First-principles data

amorphous SiO2 with fluorine, reconstructed, one impact of a neutral 35 eV Ar atom, incident along the normal, aimed at a point 0.1 Å from the highest Si atom, on a line that passes 0.89 Å from F 0.8 Å above the top and 0.10 Å from Si 0.4 Å below the top, slab at 0 K, depths below the host's highest atom, negative above it | r2SCAN molecular dynamics (remark: one trajectory, not a mean; a learned potential made the glass) | increase in potential energy at t = 1 fs: -0.01 eV | increase in potential energy at t = 6 fs: 0.11 eV | increase in potential energy at t = 11 fs: 1.57 eV | increase in potential energy at t = 16.4 fs: 7.98 eV | increase in potential energy at t = 17.5 fs: 9.09 eV | increase in potential energy at t = 23.9 fs: 7.00 eV
clean Al(110) surface, recoil ejection of Al from the surface, kick along the outward normal to the Al atom, which has 11 Al-Al bonds to the surface and lies 1.28 Å below the highest atom, 0.90 nm² cell at 0 K, one trajectory after a recoil of 5.462 eV | r2SCAN molecular dynamics | increase in potential energy at t = 65.33 fs: 2.30 eV | increase in potential energy at t = 75.57 fs: 2.79 eV | increase in potential energy at t = 89.58 fs: 3.44 eV | increase in potential energy at t = 106.39 fs: 4.00 eV | increase in potential energy at t = 123.64 fs: 4.32 eV
unterminated amorphous Al2O3, one impact of a neutral 25 eV Ar atom, incident along the normal, on a line that passes 0.79 Å from O 0.6 Å below the top and 0.88 Å from Al 1.2 Å below the top, slab at 0 K, depths below the host's highest atom, negative above it | r2SCAN molecular dynamics (remark: one trajectory, not a mean; a learned potential made the glass) | increase in potential energy at t = 1.2 fs: -0.02 eV | increase in potential energy at t = 7.1 fs: 0.14 eV | increase in potential energy at t = 13.1 fs: 1.56 eV | increase in potential energy at t = 19.5 fs: 6.66 eV | increase in potential energy at t = 27.5 fs: 13.51 eV | increase in potential energy at t = 31 fs: 13.19 eV
chlorinated m-HfO2(-111) with 2.3 terminal Cl and 6.9 bridging Cl per nm², one impact of a neutral 25 eV Ar atom, incident along the normal, aimed at a point 0.1 Å from the middle of the widest gap between the top atoms, on a line that passes 0.14 Å from O 0.6 Å below the top and 1.89 Å from Hf 0.1 Å below the top, slab at 0 K, depths below the host's highest atom, negative above it | r2SCAN molecular dynamics (remark: the total energy wasn't well conserved; one trajectory, not a mean) | increase in potential energy at t = 39.9 fs: 11.61 eV | increase in potential energy at t = 41.8 fs: 12.51 eV | increase in potential energy at t = 86.1 fs: 12.90 eV | increase in potential energy at t = 158.7 fs: 14.08 eV | increase in potential energy at t = 221.7 fs: 11.05 eV | increase in potential energy at t = 263.7 fs: 10.19 eV
(111) face of silicon with every top atom singly terminated by hydrogen and a subsequent HF loading of 1.7 nm⁻², recoil ejection of F from the surface, kick along the outward normal to the F atom, which has 1 F-Si bond to the surface and lies 0.10 Å below the highest atom, 1.15 nm² cell at 0 K, one trajectory after a recoil of 4.324 eV | r2SCAN molecular dynamics (remark: may be off, as the trajectory didn't conserve energy well) | increase in potential energy at t = 8.28 fs: 0.66 eV | increase in potential energy at t = 17.27 fs: 1.49 eV | increase in potential energy at t = 35.27 fs: 1.76 eV | increase in potential energy at t = 56.27 fs: 2.88 eV | increase in potential energy at t = 101.27 fs: 3.51 eV | increase in potential energy at t = 218.27 fs: 3.52 eV
bare zinc-blende ZnS(110), recoil ejection of Zn from the surface, kick along the outward normal to the Zn atom, which has 3 Zn-S bonds to the surface and lies 0.56 Å below the highest atom, 1.22 nm² cell at 0 K, one trajectory after a recoil of 7.413 eV | r2SCAN molecular dynamics | increase in potential energy at t = 12.76 fs: 0.56 eV | increase in potential energy at t = 23.02 fs: 1.33 eV | increase in potential energy at t = 36.45 fs: 2.52 eV | increase in potential energy at t = 49.23 fs: 3.58 eV | increase in potential energy at t = 67.81 fs: 4.79 eV | increase in potential energy at t = 91.54 fs: 5.71 eV
reconstructed bare β-Si3N4(0001), one impact of a neutral 15 eV Ar atom, incident along the normal, aimed at a point 0.1 Å from the middle of the widest gap between the top atoms, on a line that passes 0.24 Å from N 1.7 Å below the top and 1.54 Å from Si 1.9 Å below the top, slab at 0 K, depths below the host's highest atom, negative above it | r2SCAN molecular dynamics (remark: one trajectory, not a mean) | increase in potential energy at t = 84.5 fs: 6.53 eV | increase in potential energy at t = 98.6 fs: 4.99 eV | increase in potential energy at t = 112.6 fs: 3.31 eV | increase in potential energy at t = 127.7 fs: 2.11 eV | increase in potential energy at t = 141.7 fs: 3.31 eV | increase in potential energy at t = 183.4 fs: 2.50 eV
initially bare Mo(100), then modified (added F: 7.6 per nm²), recoil ejection of MoF from the surface, kick along the outward normal to the group MoF as a whole with ligands that it shared with its neighbours, which has 8 Mo-Mo and 1 F-Mo bonds to the surface and whose Mo lies 1.60 Å below the highest atom, 0.79 nm² cell at 0 K, one trajectory after a recoil of 7.767 eV | r2SCAN molecular dynamics | increase in potential energy at t = 15.51 fs: 1.45 eV | increase in potential energy at t = 32.62 fs: 2.99 eV | increase in potential energy at t = 51.42 fs: 4.02 eV | increase in potential energy at t = 73.06 fs: 4.88 eV | increase in potential energy at t = 102.48 fs: 5.58 eV | increase in potential energy at t = 134.8 fs: 5.99 eV
initially bare W(110), then modified (added Cl: 1.2 per nm²), recoil ejection of WCl from the surface, kick along the outward normal to the group WCl as a whole with ligands that it shared with its neighbours, which has 10 W-W and 2 Cl-W bonds to the surface and whose W lies 1.91 Å below the highest atom, 0.85 nm² cell at 0 K, one trajectory after a recoil of 11.95 eV | r2SCAN molecular dynamics | increase in potential energy at t = 16.49 fs: 1.32 eV | increase in potential energy at t = 34.4 fs: 3.00 eV | increase in potential energy at t = 53.82 fs: 4.54 eV | increase in potential energy at t = 74.73 fs: 6.23 eV | increase in potential energy at t = 100.56 fs: 7.56 eV | increase in potential energy at t = 135.76 fs: 9.15 eV
2×1-reconstructed Si0.5Ge0.5(100) with one H on each dimer atom, modified by adding O at 1.6 per nm², recoil ejection of SiH from the surface, kick along the outward normal to the group SiH as a whole, which has 2 Si-Ge and 1 Si-O bonds to the surface and whose Si lies 1.36 Å below the highest atom, 1.22 nm² cell at 0 K, one trajectory after a recoil of 11.69 eV | r2SCAN molecular dynamics | increase in potential energy at t = 73.93 fs: 8.16 eV | increase in potential energy at t = 94.84 fs: 8.40 eV
initially bare Cu(111), then modified (added S: 1.5 per nm²), recoil ejection of CuS from the surface, kick along the outward normal to the group CuS as a whole with ligands that it shared with its neighbours, which has 9 Cu-Cu and 2 S-Cu bonds to the surface and whose Cu lies 1.60 Å below the highest atom, 0.66 nm² cell at 0 K, one trajectory after a recoil of 9.019 eV | r2SCAN molecular dynamics | increase in potential energy at t = 118.97 fs: 5.91 eV | increase in potential energy at t = 146.37 fs: 5.98 eV | increase in potential energy at t = 176.28 fs: 6.42 eV
bare VN(100), recoil ejection of V from the surface, kick along the outward normal to the V atom, which has 5 V-N bonds to the surface and lies 0.33 Å below the highest atom, 0.67 nm² cell at 0 K, one trajectory after a recoil of 8.125 eV | r2SCAN molecular dynamics | increase in potential energy at t = 110.62 fs: 7.08 eV | increase in potential energy at t = 141.49 fs: 7.23 eV